ScAl3O6 (R3) by PBE -> calculated band gap 5.21 eV
Cs$_2$SiF$_6$ (Fm$\bar{3}$m), neutral vacancy on the cesium sublattice, 36-atom cell by PBEsol -> net spin magnetic moment per cell 1 μB, largest local magnetic moment (spin contribution) 0.044 μB
Ge$_2$Si (P3m1), neutral vacancy on the silicon sublattice (site 4 of 4), 36-atom cell by LDA -> calculated E$_{gap}$ (HOMO-LUMO) 0.000 eV
PdNi$_4$ (R$\bar{3}$m) by PBEsol -> E$_{form}$ 0.07 eV atom⁻¹
TiVSi$_4$ (Amm2), (010) surface plane, 5.2 Å film by optB88-vdW (remark: doubtful: it includes the strain energy of another functional's geometry) -> surface energy per unit area 1.95 J m⁻²
ordered ZnS$_{0.5}$Se$_{0.25}$Te$_{0.25}$ (Cm) by PBE -> V/N 23.0 Å3/atom
VAlBi (P3112), (0001) surface, 4.8 Å film by PBE -> magnetization M 0.06 μB per atom
RbAu (Pm$\bar{3}$m), (110) surface plane, 14.8 Å film by HSE06@PBE -> conduction band minimum below the vacuum level 2.76 eV
CdP2 (Pna21), (010) surface, 11.0 Å film by PBE+D3(BJ) -> conduction band minimum below the vacuum level 3.93 eV
ordered Sn$_{0.5}$Ge$_{0.5}$Se (Pmc2$_1$) by HSE06@PBE -> calculated E$_g$ (direct) 1.389 eV
PtNiAl$_3$ (P3m1) by SevenNet-0 (machine-learned potential) -> elastic modulus C$_{44}$ 31.43 GPa, isotropic Poisson ratio (VRH) 0.373, polycrystalline longitudinal sound velocity 5.047 km/s, polycrystalline shear wave velocity 2.273 km/s, θ$_D$^el 308.6 K
cubic BAs, (110) surface plane, 15.3 Å film by LDA -> E$_{vac}$ − E$_{VBM}$ 5.25 eV
ordered AlSb$_{0.75}$As$_{0.25}$ (P$\bar{4}$3m) by PBEsol -> calculated widest DOS gap near the Fermi level E$_F$ 0.733 eV, calculated E$_{gap}$ (HOMO-LUMO) 0.733 eV
TaMo$_5$ (Cmmm), (010) surface plane, 13.5 Å film by PBE -> surface energy per unit area 2.82 J m⁻²
Fe$_2$Co$_3$Ni$_3$ (P$\bar{4}$m2) by optB88-vdW (remark: doubtful: it includes the strain energy of another functional's geometry) -> E$_{form}$ -0.04 eV atom⁻¹
Nb$_5$C$_2$N$_3$ (P$\bar{6}$m2), neutral nitrogen on the carbon site, 40-atom cell, from the pure elements by r2SCAN (remark: doubtful: it includes the strain energy of another functional's geometry) -> energy of formation -2.30 eV